Simulation summary

Crystal & Case & Theory & Remark & Result \\
\hline
a regular Si-Si bond with added F near the interface of Si4O5N2 on Si(001) & 0.1 Å into the amorphous Si4O5N2 from interface 2 & hybrid DFT (HSE06) & one site in one model; its depth differs with its charge; this method missed its lab check & +1/0 CTL with respect to the VBM of Si 0.42 eV \\
N vacancy complexed with added hydrogen near the interface of a Si$_{3}$N$_{4}$ film with its Si(001) substrate & 0.3 Å into the amorphous Si3N4 from interface 1 & TASK & one site in one model; a metastable level in HSE06; the defect moves or rebonds away from this site; includes a wider rearrangement of the stack; its depth differs with its charge; the same calculation in HSE06 missed its lab check & +1/0 CTL with respect to the VBM of Si 0.42 eV \\
interstitial H near the interface of HfO2 on Si(001) & 0.8 Å into the amorphous HfO2 from interface 2, the lower (001) face of Si against HfO2, bonded to 1 O at charge +1, bonded to 2 Hf at charge -1 & HISS & one site in one model; one charge is only metastable; its rebonding leaves an atom further out short of a bond; its depth differs with its charge; the same calculation in HSE06 missed its lab check & 0/-1 CTL with respect to the VBM of Si -0.20 eV \\
Si monovacancy near the interface between SiO$_{2}$ and Si(111) & 0.7 Å into the Si from interface 2, at a site bonded to 1 O + 3 Si & TASK & one site in one model; not converged with the cell's size; the same calculation in HSE06 missed its lab check & 0/-1 CTL with respect to the VBM of Si 0.73 eV \\
an O vacancy with added H near the interface of Hf0.5Zr0.5O2/SiO2 on Si(001) & 0.1 Å into the amorphous Hf0.5Zr0.5O2 from interface 2, the first interface of SiO2 with Hf0.5Zr0.5O2 & DFT (r2SCAN) & one site in one model; one charge is only metastable; the passivant doesn't stay bonded at the defect; includes a wider rearrangement of the stack; its depth differs with its charge; the same calculation in HSE06 missed its lab check & +1/0 CTL with respect to the VBM of Si 1.44 eV; +1/-1 CTL with respect to the VBM of Si 1.19 eV; 0/-1 CTL with respect to the VBM of Si 0.93 eV \\
near-interface Si vacancy, HfO$_{2}$/SiO$_{2}$ on (001) Si & 4.4 Å into the Si from interface 1, the upper (001) face of Si against SiO2, at a site bonded to 4 Si & DFT (r2SCAN) & one site in one model; the defect moves or rebonds away from this site; a nearby site is lower; a lower state of another sort isn't counted; not converged with the cell's size; a broken-symmetry spin state; the same calculation in HSE06 missed its lab check & +2/0 CTL with respect to the VBM of Si 0.12 eV \\
interstitial H near the Si(001)/Si$_{2}$N$_{2}$O interface & 0.1 Å into the amorphous Si2N2O from interface 2, bonded to 1 N at charge +1, bonded to 1 Si at charge -1 & TASK & one site in one model; its depth differs with its charge; the same calculation in HSE06 missed its lab check & +1/-1 CTL with respect to the VBM of Si 0.65 eV \\
an O vacancy near the interface of ZrO2/SiO2 on Si(001) & 0.1 Å into the amorphous SiO2 from interface 3, the second interface of SiO2 with ZrO2, at a site bonded to 3 Zr & TASK & one site in one model; the same calculation in HSE06 missed its lab check & +1/0 CTL with respect to the VBM of Si 0.35 eV \\